## SiGe (F-43m) with S on 6.25% of the Si sites (1.5×10²¹ cm⁻³), ordered alloy, periodic array of neutral dopants, at the undoped r2SCAN lattice, site symmetry -43m, no spin-orbit coupling
HSE06 on r²SCAN geometries results
remark: not checked against measurements; another form is close in energy, and other methods may prefer it; its carriers are neither clearly free nor bound
calculated mean energy of the impurity band in the gap (above the valence band edge): 0.91 eV
calculated bottom of the impurity band in the gap (above the valence band edge): 0.44 eV
calculated top of the impurity band in the gap (above the valence band edge): 1.21 eV
filling of the impurity band in the gap: 100 %
share on S of the impurity band in the gap: 11 %
share on S's neighbors of the impurity band in the gap: 38 %